Calculations on GaN2SbTi4 (P-6m2) with DFT (r2SCAN) yield a states at the Fermi level per eV per atom of its element (Ti 3d) of 1.28, a states at the Fermi level per eV per atom of its element (Ga 4s) of 0.031, a states at the Fermi level per eV per atom of its element (Ga 4p) of 0.26, a states at the Fermi level per eV per atom of its element (Sb 5s) of 0.030, a states at the Fermi level per eV per atom of its element (Sb 5p) of 0.53 and a states at the Fermi level per eV per atom of its element (N 2p) of 0.074.
With DFT (r2SCAN), we obtain for Sc4BiSe2 (Cmcm) a width of hyperbolic range of 0.00 eV and a mean interband ε2 from 800 to 2500 nm of 28.
Calculations on LaBi3O4I4 (Amm2) with r²SCAN+rVV10 yield an electron mass (along b) of 0.22 m_e, an electron mass (along a) of 0.23 m_e and an electron mass (along c) of 0.77 m_e.
With DFT (r2SCAN), we obtain for BiHfZr (I4mm) a states at the Fermi level per eV per atom of its element (Hf 5d) of 0.69, a states at the Fermi level per eV per atom of its element (Zr 4d) of 0.90, a states at the Fermi level per eV per atom of its element (Bi 6s) of 0.032 and a states at the Fermi level per eV per atom of its element (Bi 6p) of 0.036.
Calculations on B2CsF8Rb (R-3m) with DFT (r2SCAN) yield a calculated band gap of 8.75 eV.
With hybrid DFT (HSE06), we obtain for Ba2CuWO6 (C2/m) a calculated band gap of 3.53 eV.
Calculations on AgCs2S4Ta (Fddd) with r²SCAN+rVV10 yield an electron mass (along a) of 1.2 m_e, an electron mass (along c) of 2.9 m_e and an electron mass (along b) of 5.0 m_e.
With DFT (r2SCAN), we obtain for B2Mn2Y (C2/c) a volume of 13.3 Å³ per atom.
With r²SCAN+U, we obtain for CoF5K2 (Pmmm) an energy above hull of 27 meV/atom and a density of 2.87 g/cm³.
With DFT (r2SCAN), we obtain for AgHf2Pt3 (P4mm) a reflectance (450 nm) of 43 %, a reflectance (550 nm) of 39 %, a reflectance (633 nm) of 33 % and a reflectance (650 nm) of 32 %.
Calculations on Ag2HgGeSe2S2 (Fmm2) with GW (G0W0@HSE06) yield a calculated least direct gap of 1.09 eV, a quasiparticle weight at valence top of 0.76, a quasiparticle weight at conduction bottom of 0.79, a calculated band gap with spin-orbit coupling of 1.08 eV and a calculated least direct gap with spin-orbit coupling of 1.08 eV.
With DFT (r2SCAN), we obtain for Ca2Ru2SnSi (P4mm) an interband ε2 (3 eV) of 12 and an interband ε2 (5 eV) of 6.8.
Calculations on La12Co6In (Im-3) with DFT (r2SCAN) yield a net moment of 0.04 μB per atom.
Calculations on C18H20CuN6O8 (P-1) with r²SCAN+rVV10 yield a net moment of 0.02 μB per atom.
Calculations on Rb2EuBr5 (Pnma) with r²SCAN+rVV10 yield an electrons per atom (filled shells, Rb 4p) of 6.0, a band centre from the valence band top (filled shells, Rb 4p) of -8.90 eV, an electrons per atom (filled shells, Eu 5d) of 1.6, an electrons per atom (filled shells, Eu 4f) of 6.4, a band centre from the valence band top (filled shells, Eu 4f) of -0.99 eV and an electrons per atom (filled shells, Br 4p) of 5.5.
With DFT (r2SCAN), we obtain for Al2CoIr (P4/mmm) an elastic constant (C11) of 373 GPa, an elastic constant (C12) of 134 GPa, an elastic constant (C13) of 134 GPa, an elastic constant (C33) of 396 GPa, an elastic constant (C44) of 147 GPa and an elastic constant (C66) of 150 GPa.
With r²SCAN+rVV10, we obtain for Li2P2Rb2S6 (C2/m) an electron mass (along b) of 0.38 m_e, an electron mass (at 4° from c) of 0.69 m_e and an electron mass (at 4° from the normal to the bc plane) of 2.4 m_e.
With DFT (r2SCAN), we obtain for MgN4Nb2Sc (P2/m) (remark: metallic, and in good metals electrons carry most of the heat) a bulk over shear modulus of 1.61, a longitudinal sound speed of 8.69 km/s, a transverse sound speed of 5.07 km/s, a mean sound speed of 5.62 km/s, a Debye temperature of 761 K and a minimum lattice thermal conductivity of 2.2 W/(m K).
With DFT (r2SCAN), we obtain for Zn2Ga8Sn (Cmmm) a states at the Fermi level of 0.36 per eV per atom.
Calculations on NaAg2CuCl6 (P1) with DFT (r2SCAN) yield an electron density of states mass of 4.2 m_e, an effective density of conduction states at 300 K of 2.2e+20 per cm³, a distance to the next conduction band of its spin of 0.41 eV, a hole mass of 2.7 m_e, a hole density of states mass of 4.8 m_e and an effective density of valence states at 300 K of 2.6e+20 per cm³.
Calculations on Co2Cu3Ni6 (R-3m) with DFT (r2SCAN) yield a site moments (Co) of 2.00 μB.
Calculations on GaIrPtSc (Pmmm) with DFT (r2SCAN) yield a states at the Fermi level of 0.40 per eV per atom.
Calculations on CaMg14MnO16 (P4/mmm) with r²SCAN+U yield an energy of formation of -2.95 eV per atom.
With DFT (r2SCAN), we obtain for CoZn6 (Cmmm) an electrons per atom (filled shells, Co 3d) of 8.2, a band centre from the Fermi level (filled shells, Co 3d) of -1.82 eV, an electrons per atom (filled shells, Zn 3d) of 10 and a band centre from the Fermi level (filled shells, Zn 3d) of -7.65 eV.